First-principles data

Ni2IrPt2 (R-3m, No. 166) by r2SCAN meta-GGA -> Ni magnetic moment 1.01 μ_B, Ir magnetic moment 0.62 μ_B, Pt magnetic moment 0.26 μ_B
Co2AlGe (Fm-3m, No. 225) by r2SCAN meta-GGA -> Co magnetic moment 0.80 μ_B, Al magnetic moment -0.04 μ_B
AgCrUS4 (Imma, No. 74) by r2SCAN meta-GGA -> Cr magnetic moment 2.83 μ_B, U magnetic moment 1.94 μ_B
VNi6Ge (P4/mmm, No. 123) by r2SCAN meta-GGA -> V magnetic moment 0.16 μ_B